Simulation summary

* HfO2 (polar orthorhombic, No. 29) doped with Ca and W on 3.12% and 3.12% of the cation sites respectively, zero pressure, one Hf30CaWO64 SQS: r2SCAN+rVV10 average transverse effective charge Z*T of Ca 2.58 e, average transverse effective charge Z*T of Hf 5.22 e, average transverse effective charge Z*T of W 6.67 e, average transverse effective charge Z*T of O -2.59 e